First-principles data

DD-RSH-CAM predicts that Ca on Mo's site in 2H-MoS2 (P63/mmc) (remark: the carriers may be the host's own) has a (−/2−) defect level above the top of the valence band of 0.78 eV and a (−/2−) defect level below the bottom of the conduction band of 0.68 eV.
HSE06 + a hydrogenic model with r²SCAN's band mass predicts that Sb on Zn's site in Zn2SnO4 (P4122) (on the 4c site with 4 O neighbours at a mean 1.99 Å) (remark: the host's gap may be too narrow) has a (+/0) defect level above the top of the valence band of 3.30 eV and a donor ionization energy (+/0) of 0.03 eV.
rev-vdW-DF2 gives Si_Ga point defect in suspended monolayer GaSe (remark: a carrier spreads over the cell; one charge is never the lowest in HSE06 (negative U); its spin or shape changed in this method; such values missed their lab check) a (+/0) defect level above the top of the valence band of 1.46 eV, a donor ionization energy (+/0) of 0.40 eV, an absolute (+1/0) transition level (vacuum level = 0) of -4.56 eV, an acceptor ionization energy (0/−) of 1.89 eV, a (0/−) defect level below the bottom of the conduction band of -0.03 eV and an absolute (0/-1) transition level (vacuum level = 0) of -4.13 eV.
DD-RSH-CAM predicts that lithium at the titanium position in rutile TiO2 has a (+/0) defect level above the top of the valence band of 0.95 eV and a donor ionization energy (+/0) of 3.14 eV.